With optB88-vdW on rev-vdW-DF2 geometries, we obtain for an ordered monolayer of the thiol C11H24OS (R-SH → RS* + ½ H2, R = 11-hydroxyundecyl) on bare (111)-oriented rhodium surface (4.6 × 10¹⁴ molecules/cm², 2 per cell) (remark: not checked against measurements) an energy of reaction per attached molecule starting from the unfunctionalised substrate and the gas (negative if downhill) of -3.20 eV.

With optB88-vdW on rev-vdW-DF2 geometries, we obtain for an ordered monolayer of the carboxylic acid C13H26O2 (R-COOH → RCOO* + H*, R = dodecyl, H* on a surface anion) on hexagonal La₂O₃, clean (0001) surface (4.99 × 10¹⁴ molecules/cm², 2 per cell) (remark: not checked against measurements; includes a rearrangement of the surface) an energy of reaction per attached molecule starting from the unfunctionalised substrate and the gas (negative if downhill) of -2.99 eV.

With rev-vdW-DF2, we obtain for an ordered monolayer of the carboxylic acid C12H24O2 (R-COOH → RCOO* + ½ H2, R = undecyl) on bare NiAl(110) surface (3.46 × 10¹⁴ molecules/cm², 2 per cell) (remark: not checked against measurements) an energy of reaction per attached molecule starting from the unfunctionalised substrate and the gas (negative if downhill) of -2.29 eV, a monolayer formation energy per unit area from the uncoated surface and the gas (negative if favourable) of -7.9 eV/nm² and a WF of the uncoated surface of 4.89 eV.

With r2SCAN+rVV10 on rev-vdW-DF2 geometries, we obtain for an ordered monolayer of the thiol C18H38S (R-SH → RS* + H*, R = octadecyl, H* on a surface anion) on bare tetragonal SrTiO3(001), TiO2-ended (4.95 × 10¹⁴ molecules/cm², 3 per cell) (remark: not checked against measurements; protons moved, so the layer isn't quite the equation's product) an energy of reaction per attached molecule starting from the unfunctionalised substrate and the gas (negative if downhill) of -2.70 eV.

With optB88-vdW on rev-vdW-DF2 geometries, we obtain for an ordered monolayer of the thiol C11H24S (R-SH → RS* + H*, R = undecyl, H* on a surface anion) on bare rutile TiO₂(110) (3.49 × 10¹⁴ molecules/cm², 2 per cell) (remark: not checked against measurements; sensitive to the slab's thickness; protons moved, so the layer isn't quite the equation's product) an energy of reaction per attached molecule starting from the unfunctionalised substrate and the gas (negative if downhill) of -2.10 eV.

Calculations on an ordered monolayer of the alcohol C10H5F17O (R-OH → RO* + H*, R = 1H,1H,2H,2H-perfluorodecyl, H* on a surface anion) on pristine (11̄02) face of the α polymorph of Al₂O₃ (2.05 × 10¹⁴ molecules/cm², 1 per cell) with rev-vdW-DF2 (remark: not checked against measurements) yield an energy of reaction per attached molecule starting from the unfunctionalised substrate and the gas (negative if downhill) of -2.66 eV and a monolayer formation energy per unit area from the uncoated surface and the gas (negative if favourable) of -5.5 eV/nm².

Calculations on an ordered monolayer of the carboxylic acid C7H5F9O2 (R-COOH → RCOO* + ½ H2, R = 1H,1H,2H,2H-perfluorohexyl) on bare Ta(110) (2.61 molecules per nm², 1 per cell) with optB88-vdW on rev-vdW-DF2 geometries (remark: not checked against measurements; a carboxylate has bent over, and binds through its carbon too) yield an energy of reaction per attached molecule starting from the unfunctionalised substrate and the gas (negative if downhill) of -4.10 eV.

Calculations on an ordered monolayer of the thiol C11H25NS (R-SH → RS* + H*, R = 11-aminoundecyl, H* on a surface anion) on uncoated wurtzite-phase ZnO (101̄0) (4.47 × 10¹⁴ molecules/cm², 3 per cell) with optB88-vdW on rev-vdW-DF2 geometries (remark: not checked against measurements) yield an energy of reaction per attached molecule starting from the unfunctionalised substrate and the gas (negative if downhill) of -3.17 eV.

Calculations on an ordered monolayer of the phosphonic acid C18H39O3P (R-PO(OH)2 → RPO3H* + ½ H2, R = octadecyl) on bare Ti(0001) (3.85 molecules per nm², 2 per cell) with BEEF-vdW on rev-vdW-DF2 geometries (remark: not checked against measurements; r2SCAN+rVV10's magnetism here may be an artefact; a packing that reacted further is lower, so the layer may not last; without spin, though the layer may be magnetic) yield an energy of reaction per attached molecule starting from the unfunctionalised substrate and the gas (negative if downhill) of -4.12 eV.

With r2SCAN+rVV10 on rev-vdW-DF2 geometries, we obtain for an ordered monolayer of the sulfonic acid C6H6O3S (R-SO3H → RSO3* + H*, R = phenyl, H* on a surface anion) on bare RuO₂(110) surface (3.4 × 10¹⁴ molecules/cm², 2 per cell) (remark: not checked against measurements; r2SCAN+rVV10's magnetism here may be an artefact; without spin, though the layer may be magnetic) an energy of reaction per attached molecule starting from the unfunctionalised substrate and the gas (negative if downhill) of -3.13 eV.

Calculations on an ordered monolayer of the amine C12H27N (R-NH2 → RNH2*, R = dodecyl) on bare Pt(111) (5 molecules per nm², 1 per cell) with optB88-vdW on rev-vdW-DF2 geometries (remark: not checked against measurements) yield an energy of reaction per attached molecule starting from the unfunctionalised substrate and the gas (negative if downhill) of -2.22 eV.

Calculations on an ordered monolayer of the thiol C18H38S (R-SH → RS* + ½ H2, R = octadecyl) on bare ZrN(100) (4.77 molecules per nm², 1 per cell) with optB88-vdW on rev-vdW-DF2 geometries (remark: not checked against measurements) yield an energy of reaction per attached molecule starting from the unfunctionalised substrate and the gas (negative if downhill) of -3.98 eV.